We ran r2SCAN on MgZnHfO4 (Imma) and found that its bulk modulus K is 156 GPa.

When cubic Rb4CdU3O12 (Im-3m) is calculated with r²SCAN shifted to the HSE06 gap with spin–orbit coupling, the direct-transition absorption onset at α = 10 × 10⁴ cm⁻¹ is 4.26 eV, the direct absorption coefficient at 589 nm is 0.00 per μm and the limiting efficiency of a 0.5-micrometre-thick solar cell based on the direct absorption spectrum is 0.9 %.

When KTl3F6 (I4/m) is calculated with r²SCAN with spin–orbit coupling, the r2SCAN+SOC band gap is 3.61 eV.

We ran r2SCAN on tetragonal Sr2PdH6 (I4/mmm) and found that its bare intraband plasma frequency ħω_p is 4.24 eV, its lowest bare plasma energy over all polarisations is 0.50 eV, its lowest volume plasmon energy E_p is 2.75 eV, its interband absorption onset energy is 0.41 eV, its above-plasmon transparency window width is 0.75 eV and its plasmonic quality factor −ε_1/ε_2 at 633 nm is 1.5.

When hexagonal La3Ni2PtZn3 (P-62m) is calculated with r2SCAN, the ρλ figure of merit along the worst transport axis is 19.5 ×10⁻¹⁶ Ω m².

We ran r²SCAN shifted to the HSE06 gap with spin–orbit coupling on monoclinic YbSnI4 (P2/m) and found that its refractive index n at 589 nm for polarisation normal to (100) is 2.30, its index of refraction along b at a wavelength of 589 nm is 2.89 and its real part of the refractive index for E ∥ c at 589 nm is 2.91.

We ran r2SCAN on PaCr2B6 (Immm) and found that its average volume per atom is 9.1 Å³ per atom.

When trigonal BaCdNiF6 (P-31c) is calculated with r²SCAN+U, the splitting between the top valence band and the next same-spin band is 0.00 eV and the absolute energy difference between the majority- and minority-spin VBMs is 0.11 eV.

When monoclinic Fe3Ni2Ir4 (C2/m) is calculated with r2SCAN, the density of states at the Fermi level is 0.84 per eV per atom.

We ran r²SCAN+U on monoclinic Rb2NaNpCl6 (P2_1/c) and found that its centroid of the occupied Cl 3p PDOS (E_VBM = 0) is -3.11 eV.

When BaAg2SiO4 (I-42m) is calculated with r2SCAN, the average volume of silver atoms by Bader partitioning is 18.3 Å³, the average volume of barium atoms by Bader partitioning is 22.7 Å³, the average volume of silicon atoms by Bader partitioning is 2.9 Å³ and the average volume of oxygen atoms by Bader partitioning is 13.8 Å³.

When monoclinic Ca2ZnSbAs (P2_1/m) is calculated with r²SCAN+rVV10, the shortest Zn–As distance is 2.33 Å, the shortest Zn–Sb distance is 2.63 Å and the shortest Ca–As distance is 2.85 Å.

We ran r2SCAN on rhombohedral YCmO4 (R-3m) and found that its average interband ε₂ between 800 and 2500 nm is 7.3.

We ran r2SCAN on orthorhombic Ba3In4Sn4 (Immm) and found that its formation energy from the elements is -0.54 eV atom⁻¹.

When Sc3Rh5Pd2P2 (I4/mmm) is calculated with r2SCAN, the imaginary part of the interband dielectric function at 0.5 eV is 47, the imaginary part of the interband dielectric function at 0.75 eV is 34, the imaginary part of the interband dielectric function at 1 eV is 33, the imaginary part of the interband dielectric function at 1.25 eV is 24, the imaginary part of the interband dielectric function at 1.5 eV is 22 and the imaginary part of the interband dielectric function at 2 eV is 23.

When rhombohedral Ta2Mo2O11 (R-3m) is calculated with GW (G₀W₀@r²SCAN), the computed min. direct gap is 4.58 eV, the quasiparticle renormalization factor Z at the VBM is 0.74, the renormalisation factor Z at the conduction-band minimum is 0.80, the computed band gap with SOC is 4.43 eV and the computed minimum direct band gap with spin-orbit coupling is 4.45 eV.